Calculations on tetragonal Rb2KTeF (P4/mmm, tetragonal) with PBEsol+D3 yield a volume of 30.9 Å³/atom.
With r²SCAN, we obtain for monoclinic AgAuBi2O4 (silver gold bismuth oxide) (C2/m, monoclinic) a mean distance from Au to its 2 nearest neighbours of 2.001 Å and a mean distance from Ag to its 2 nearest neighbours of 2.082 Å.